compound  space group  case  theory  result
Mg₂CdZn₄O₇  R3m  neutral point defect V_Zn (site 1 of 4), 42-atom cell  r2SCAN  calculated maximum gap around the Fermi energy 0.947 eV; calculated ε(lowest unoccupied) − ε(highest occupied) 0.000 eV
V₂OF₄  P1̄  neutral point defect Vac_F (3-fold site), 28-atom cell  r2SCAN+D3(BJ)  cell spin magnetic moment 17 μB; maximum local spin moment 1.727 μB
Co8In  I4/mmm  -  PBEsol  magnetic moment 1.3 μB per atom
RbLiCl₂(100) surface  P4/nmm  4.7 Å film  r2SCAN+rVV10  surface energy per unit area 0.3 J m-2
strontium hydride fluoride(101) surface  P4/nmm  13.3 Å film  HSE06  electron affinity (EA) 1.2 eV
ScInCS  P2/m  -  BEEF-vdW  density of states N(E) averaged over approximately EF ± 0.4 eV 0.192 states/eV per atom
Hf₂C(112̄0) surface  R3̄m  8.2 Å film  r2SCAN  E_vac − EF 3.3 eV
SrAgCu(100) surface  I4̄m2  6.4 Å film  PBEsol  density of states N(E) averaged over approximately EF ± 0.2 eV 0.478 states/eV per atom